| compound | case | functional | remark | Hf 4f7/2 core-level binding energy (CLBE, from the surface's pre-adsorption vacuum level, aligned to one measured peak) [eV] |
|---|---|---|---|---|
| surface-hydroxylated m-HfO2(-111) (2.3 OH_t and 2.3 OH_br per nm²) | surface Hf atom (bonded to 6 O, and to Cl of the adsorbate; 2.0 Å below the adsorbate-free surface's top heavy atom) beside reacted SiMe3Cl (split into C3H9Si (on O) and Cl (on Hf)), θ = 0.76 nm⁻² | PBEsol ΔSCF on r2SCAN+rVV10 geometries | its lab check passed, but had no case like this; its calibration, in a metal, may not carry over; other products may be lower; less sure for a transition metal in a compound | 21.05 |